[DD-PBE0 on HSE06 geometries] 4H-carborundum, (O_C–V_C) defect complex, 4H polytype, charge -1, spin 1/2, on the hexagonal site of C and the quasi-cubic site of C, about Cs symmetry, nucleus: C with 4 Si at 1.88 to 1.97 Å, 4.01 Å from the atom with the most spin, mean of 2 alike: isotropic ¹³C hyperfine coupling constant = 36.3 MHz, ¹³C anisotropic hyperfine parameter b (A∥ = a + 2b) = 2.48 MHz, local spin population from Voronoi analysis = 0.036 electrons
[PBEsol on HSE06 geometries] C (space group Fd-3m), vacancy of C next to a vacancy of C, charge 0, spin 1, about C2 symmetry, nucleus: C with 3 C at 1.50 to 1.51 Å, 2.64 Å from the atom with the most spin, mean of 2 alike (remark: the ground state is unsure; may be spin-contaminated): isotropic ¹³C hyperfine coupling constant = 45.3 MHz, ¹³C anisotropic hyperfine parameter b (A∥ = a + 2b) = 8.03 MHz, local spin population from Voronoi analysis = 0.158 electrons